Task: estimate the r²SCAN+SOC result for Sc2RuPd [P4/mmm].
Answer: volume per atom 17.0 Å3/atom